Simulation summary

We ran r²SCAN on scandium digermanide (space group Cmcm, orthorhombic) (remark: not checked against measurements) and found that its areal ballistic conductance for transport normal to the (111) plane is 0.625 ×10¹⁵ S/m² and its average Sharvin conductance per unit area over all plane orientations is 0.584 ×10¹⁵ S/m².
We ran r²SCAN+rVV10 on a substrate-free Hf₀.₅Zr₀.₅O₂ film 5 cation layers thick, cut parallel to the (-111) plane of the monoclinic P21/c crystal (Hf and Zr alternating plane by plane, 4 surface O swapped one-for-one for NH on each side of a cell of area 44 Å²) (remark: not checked against measurements) and found that its mean bond length of N bound to 4 cations (inside the film) is 2.14 Å and its mean Bader charge of N bound to 4 cations (inside the film) is -1.67 e.
We ran PBEsol ΔSCF on r²SCAN+rVV10 geometries on a surface N atom (bonded to 2 Si, and to Hf of the adsorbate; 1.5 Å below the adsorbate-free surface's top heavy atom) beside the adsorbed product of the step Hf-N-H* + BCl3 → Hf-N-BCl2* + HCl (earlier: HfCl4 binds at N-H and loses Cl as HCl, then NH3 replaces the grafted group's Cl with NH2, releasing HCl (three times)) on β-Si₃N₄(0001) (6.0 NH₂/nm², 6.0 NH/nm²) (areal coverage of 0.67 per square nanometer) (remark: its lab check passed, but had no case like this; the product may have lower forms) and found that its N 1s BE (vs. E_vac of the adsorbate-free surface, one-point calibration to experiment) is 399.68 eV and its ΔBE(N 1s) vs. the substrate peak is -0.87 eV.
We ran r²SCAN+rVV10//rev-vdW-DF2 on SiH2F2 adsorbed on Mo/Si-terminated tetragonal MoSi2(110) (remark: the same calculation in rev-vdW-DF2 missed its lab check) and found that its E_ads (negative if bound) is -1.44 eV and its E_f [HF(g)/SiH₄(g)/H₂(g) reference] is -4.05 eV.
We ran r²SCAN ΔSCF on an O atom (neighbours Ga at 1.82 Å (which has 4 O), Zn at 1.93 Å (4 O), Zn at 1.93 Å (4 O); 3.33 Å from the defect) at an O vacancy holding one H (charge +1; as H on metal; the missing O was bonded to 1 Ga and 3 Zn; nearest metals Ga at 1.8 Å, Zn at 1.9 Å, Zn at 2.4 Å, Zn at 3.0 Å and Zn at 3.2 Å) in amorphous Ga-Zn oxide (Ga:Zn = 1:2) (remark: not checked against measurements; a learned potential made the glass; without the cell's charged background, about 0.2 eV higher per unit of positive charge) and found that its O 1s XPS binding energy shift vs. the mean over O atoms in the defect-free film is -0.16 eV.
We ran transition-state theory on ωB97M-V//r²SCAN+rVV10 on the reaction Ru(tmm)(CO)3 → Ru(tmm)(CO)2* + CO (Ru(tmm)(CO)3 = tricarbonyl(trimethylenemethane)ruthenium) at a full inhibitor layer of (dimethylamino)trimethylsilane (bound by SiMe3(NMe2) + H* → SiC3H9* + C2H7N; 3.0 per nm²), less one molecule per cell, on hydroxylated m-ZrO₂(-111) slab carrying 4.5 bridging OH per nm² (1.33 nm² slab cell, gas phase at 10 Pa) (remark: not checked against measurements; an unconfirmed saddle; with estimated vibrations) and found that its log10 of the net turnover frequency in s⁻¹ at 150 °C, neglecting competing reactions is -11.4, its log10 of the net turnover frequency in s⁻¹ at 250 °C, neglecting competing reactions is -9.4 and its log10 of the net turnover frequency in s⁻¹ at 350 °C, neglecting competing reactions is -8.0.
When the band of the antisymmetric B-Cl stretch of Cl bonded to B and Ru (mixed with the Ru-B stretch of B bonded to two Cl and three Ru; one mode per cell) at the reacting site after the step BCl3 → BCl2* + Cl* on clean Ru(0001) surface (cell area 1.0 nm²) is calculated with r²SCAN+rVV10 (remark: the product may have lower forms), the mean length of the bonds involved in the stretch is 1.884 angstrom, the Cartesian force constant of the bonded pair projected onto the bond axis is 6.2 eV/Å² and the relative contribution of the named vibration to the band is 59 %.
We ran scalar-relativistic Hartree-Fock on an isolated neutral Sn–Xe atom pair (spin-polarized (unrestricted), lowest state found) (remark: unlike r2SCAN's) and found that its N_α − N_β at R = 0.7 Å is 4.